{"compound": "La2Pt3HfGe4", "space_group": "P-4m2", "system": "Al substituting for Pt (4-fold site), 8.33% Al", "method": "SG4", "mean density of states in a window of roughly ±0.4 eV centred on EF [states/eV per atom]": 0.397}
{"compound": "Ni3S4", "space_group": "No. 227", "system": "Fe dopant on a Ni site (4-fold site), 8.33% Fe substitution", "method": "optB86b-vdW", "mean density of states in a window of roughly ±0.4 eV centred on EF [states/eV per atom]": 0.602}